First-principles data

r²SCAN+SOC gives Sc₅Ag₄In(110) (space group P4/mmm, No. 123) (film 7.2 angstroms in thickness) a near-Fermi-level density of states (DOS, window half-width ≈ 0.2 eV) of 1.001 states/eV per atom. HSEsol predicts that Sc₅Co₄Ga(110) (space group P4/mmm, No. 123) (film 4.4 angstroms in thickness) has a calculated band gap Eg of 0.00 eV. r2SCAN meta-GGA gives Zn₂Si₂P₃Sb (space group C2, No. 5) a polycrystalline shear modulus in the Voigt-Reuss-Hill approximation of 51.69 GPa, a Hill-averaged Young's modulus of 128.0 GPa, a Voigt-Reuss-Hill Poisson ratio ν_VRH of 0.238, a polycrystalline P-wave velocity of 6.122 km s⁻¹, a polycrystalline transverse sound velocity of 3.591 km s⁻¹ and a Debye temperature from elastic constants of 431.0 K. r2SCAN meta-GGA predicts that MgScTi₄Co₆ (space group I4/mmm, No. 139) has a near-Fermi-level density of states (DOS, window half-width ≈ 0.4 eV) of 0.387 states/eV per atom, a spin polarization near EF of 65.33 %, a maximum atom-resolved spin moment of 1.244 μ_B and a mixing energy relative to ScTi₂Co₃ and MgTi₂Co₃ in the P4/mmm structure of -13.19 meV per atom. DFT (PBEsol) gives La₄SbSe₂S (space group Fmmm, No. 69) a near-Fermi-level density of states (DOS, window half-width ≈ 0.4 eV) of 0.535 states/eV per atom and a mixing energy relative to La₄SbSe₃ and La₄SbS₃ in the Pmmm structure of 8.823 meV per atom. DFT-LDA predicts that PbBiO₂F(010) (space group P2₁/m, No. 11) (film 7.7 angstroms in thickness) has an electron affinity χ of 2.54 eV. HSE06+D3 predicts that a sheet of InGaSTe (space group P-3m1) (1 layer) has a nearest-neighbor distance averaged over all atoms of 2.572 Å, a separation of the outermost nuclei along the surface normal of 5.098 Å and a unit-cell parameter a of 3.943 Å. TM predicts that Ca2Ag2BiSb (space group Pmc21) has a calculated band gap Eg of 0.00 eV. r²SCAN+rVV10 predicts that the (11-20) surface of Sn2AsTe (space group R3m) (6.1 Å film) (remark: doubtful: it includes the strain energy of another functional's geometry) has a specific surface energy of 0.50 J m⁻². HSE06 hybrid DFT predicts that Ca₂Ir₂GaAl (space group C2/c, No. 15) has a near-Fermi-level density of states (DOS, window half-width ≈ 0.4 eV) of 0.352 states/eV per atom. HSE06 hybrid DFT predicts that a neutral O vacancy (2-fold site) in KBiO3 (space group Pn-3) (60-atom cell) has a calculated largest eigenvalue gap in the neighborhood of the Fermi level of 1.484 eV and a calculated highest occupied to lowest unoccupied eigenvalue gap of 0.402 eV. As measured, undoped KBiO3 (phase not stated) has a band gap of 2.04 eV. r2SCAN meta-GGA gives Si_Ga in In₃GaN₂As₂ (space group Amm2, No. 38) (substitution level 1/4) a near-Fermi-level density of states (DOS, window half-width ≈ 0.4 eV) of 0.096 states/eV per atom. DFT (PBEsol) predicts that La₃NiSi₃(010) (space group Imm2, No. 44) (film 4.3 angstroms in thickness) has a workfunction of 2.88 eV. HSE06 hybrid DFT predicts that Ta₄Rh(110) (space group I4/m, No. 87) (film 10.1 angstroms in thickness) has a near-Fermi-level density of states (DOS, window half-width ≈ 0.2 eV) of 0.897 states/eV per atom. r2SCAN meta-GGA gives the (001) surface of Rh4InSe8 (space group F-43m) (15.8 Å film) a specific surface energy of 0.36 J m⁻². mBEEF predicts that neutral V_B in Sc₂HfB₆ (space group P6/mmm, No. 191) (27-atom cell, μi = μi(pure element)) (remark: doubtful: it includes the strain energy of another functional's geometry) has a ΔEf of 3.81 eV. SevenNet-l3i5 (machine-learned potential) gives Cd substituting for Ga (site 2 of 2) in VFe4Ga3 (space group I4/mmm) (1 in 15) a substitutional energy of 1.63 eV. r2SCAN meta-GGA predicts that In₃GaPSb₃(112̄0) (space group R3m, No. 160) (film 6.6 angstroms in thickness) has a valence band maximum below the vacuum level of 4.96 eV. HSE06 hybrid DFT predicts that Bi_Sb in Zr₂Pt₂GaSb (space group Fdd2, No. 43) (substitution level 1/4) has a calculated largest eigenvalue gap in the neighborhood of the Fermi level of 1.382 eV and a calculated highest occupied to lowest unoccupied eigenvalue gap of 1.382 eV. HSE06 hybrid DFT predicts that the (010) surface of IrRhAl4 (space group C2/m) (5.4 Å film) has a calculated band gap Eg of 0.00 eV. DFT (PBEsol) gives Zr₃AuC(110) (space group Cmcm, No. 63) (film 12.9 angstroms in thickness) a specific surface energy of 2.19 J m⁻². PET-OMAD-S (machine-learned potential) predicts that Nb₂Zr₂B₃ (space group C2/m, No. 12) has a polycrystalline shear modulus in the Voigt-Reuss-Hill approximation of 91.39 GPa, a Hill-averaged Young's modulus of 229.7 GPa, a maximum zone-centre phonon frequency ω_max of the modelled cell of 598.2 1/cm, a Voigt-Reuss-Hill Poisson ratio ν_VRH of 0.257, a polycrystalline P-wave velocity of 6.553 km s⁻¹ and a polycrystalline transverse sound velocity of 3.750 km s⁻¹. DFT-LDA gives MgAl₂Se₄ (space group R3̄m, No. 166) a volume of 23.2 Å³ per atom. rVV10 predicts that HfSeTe (space group P3m1) has a near-Fermi-level density of states (DOS, window half-width ≈ 0.4 eV) of 0.232 states/eV per atom.